Computed values

When Hf3Sn in Pm-3m is calculated with r²SCAN, the volume per atom is 21.5 A^3/atom.

We ran r2SCANh on antifluorite Mg2Ge in Fm-3m and found that its volume per atom is 21.3 A^3/atom.